First-principles data

Ge1 Pd5 Si1 Y2 in P4mm | hybrid DFT (HSE06) (remark: doubtful: it includes the strain energy of another functional's geometry) | enthalpy of mixing ΔH_mix from the P4/mmm end members Y2Pd5Si2 and Y2Pd5Ge2 -1.297 meV/atom